Computed values

Mn4SSeTe2 in R3m, on the lattice of Zn4SSeTe2 by LDA -> near-Fermi-level density of states (DOS, window half-width ≈ 0.2 eV) 0.893 states/eV per atom, spin polarisation of the electronic states near the Fermi level -28.86 %, largest local spin magnetic moment μ_spin 4.010 μB
SbTeSe in P-1, no. 2 by PBEsol -> lattice constant a 4.103 Å, b-axis length 6.773 Å, lattice parameter c 7.186 Å, density 6.321 g/cm^3, avg. NN distance r_NN 2.704 Å, average nearest-neighbor distance around Se (CN = 3) 2.798 Å